Computed values

ZnO2 (space group Pa-3), (210) surface, ending in half a plane of O over half a plane of Zn, half a plane of O and O, from the bulk band edges by HSE06 => E_vac − E_VBM 6.7 eV
NASICON-type SrZr4(PO4)6, vacancy on the O sublattice, crystallographic site 18f, atomic coordinates (0.0, 0.18, 0.09) by r2SCAN with HSE06 band edges => 0–0 transition energy for hole capture starting from charge state -1 5.65 eV, E_rel (h⁺ capture at q = -1) 1.13 eV, mean phonon energy ħω for hole capture at q = -1 91 meV, classical activation energy for non-radiative capture of a hole by the defect with charge -1 4.50 eV, emission peak energy for radiative hole capture in charge state -1 4.52 eV, photoluminescence linewidth at room temperature for recombination of a valence-band hole with the defect in charge state -1 0.78 eV